orthorhombic HfSiO4 (hafnium orthosilicate) [Pmn2_1]; SCAN; calculated bandgap 3.43 eV [expt.: HfSiO4 (amorphous): band gap 6.0 eV]
In5GaSe6, nanosheet; SevenNet-0 (machine-learned potential); heat of formation -0.54 eV per atom
MgSiO3 [C2/m], (100) surface, 20.8 Å film; PBE; electron affinity 3.38 eV
monoclinic Bi3SbTe6 [Cm]; r2SCAN+D3(BJ); calculated bandgap 0.35 eV